Task: estimate the r2SCAN meta-GGA result for PtCs2 (P63/mmc).
Answer: calculated band gap 2.0 eV

Q: What does HSE06 hybrid DFT give for chalcopyrite CdGeAs2 (I-42d)?
A: The calculated band gap is 0.4 eV.
In experiments on it, the band gap is 0.53 eV (chalcopyrite, 298 K).